Computed values

AgNi (R-3m, No. 166) by DFT-PBEsol (remark: doubtful) → net magnetization 0.14 μB/atom
SiC (P-6m2, No. 187), uniaxial [1-100] strain of +2% by r²SCAN+rVV10 → strain energy per atom 8.458 meV atom⁻¹, uniaxial normal stress (compression negative) 9.711 GPa